Formula & Symmetry & System & Functional & Remark & Result \\
\hline
Co3Ni4Cu3 & P3m1 & Pd substituting for Ni (site 3 of 4), 25% Pd & PBEsol & - & density of electronic states g(E) within roughly 0.4 eV on either side of the Fermi level 0.933 states/eV per atom; spin polarisation of the electronic states near the Fermi level -45.35 %; net spin magnetisation per cell 6.586 μ_B; maximum spin magnetic moment on a single atom 1.799 μ_B \\
Ti4CrWN6 & C2/m & - & PBE & doubtful: the cell and its end members may not have kept one structure & ΔE_mix vs. Immm Ti2CrN3 and Immm Ti2WN3 1.616 meV per atom \\
ordered MgGe0.5Si0.5O3 & No. 146 & neutral magnesium on the germanium site (Mg_Ge), 40-atom supercell, referenced to the pure elements & r2SCAN+rVV10 & doubtful: it includes the strain energy of another functional's geometry & formation energy E_f 2.7 eV \\
Ti2IrCo2Al & No. 38 & (010) facet, film thickness 3.8 Å & PBEsol & - & mean nearest-neighbour (NN) spacing 2.374 Å; film thickness (nucleus to nucleus) 2.732 Å; shortest interatomic distance 2.239 Å \\
zinc-blende MgSe & No. 216 & - & PBE+D3 & - & atomic volume 26 A^3/atom \\
SiGeN2O & No. 4 & (100) facet, film thickness 19.1 Å & r2SCAN & - & surface energy γ 1.8 J m⁻² \\
Ti5ZrN6 & No. 164 & boron substituting for nitrogen (B_N) (site 3 of 3), B doping level: 5.56% & PBE & - & density of electronic states g(E) within roughly 0.4 eV on either side of the Fermi level 0.397 states/eV per atom \\
InGa2P2As & No. 8 & neutral missing arsenic atom (V_As), 36-site supercell & HSE06 & doubtful & computed maximum bandgap in the neighbourhood of the Fermi energy 1.031 eV; net spin magnetisation per cell 0.494 μ_B; maximum spin magnetic moment on a single atom 0.056 μ_B \\
BaClBr & No. 129 & (100) facet, film thickness 12.3 Å & PBE & - & surface energy γ 0.2 J m⁻² \\
KFe2S3 & No. 63 & (110) facet, film thickness 6.7 Å & PBEsol & doubtful & mean nearest-neighbour (NN) spacing 2.276 Å; film thickness (nucleus to nucleus) 5.294 Å; shortest interatomic distance 2.087 Å \\
TiTaC & No. 160 & (11-20) facet, film thickness 4.6 Å & PBEsol & - & density of electronic states g(E) within roughly 0.2 eV on either side of the Fermi level 1.004 states/eV per atom \\
AlInGaSe2S & No. 8 & - & PBE+D3(BJ) & - & effective mass of electrons 0.19 m_0 \\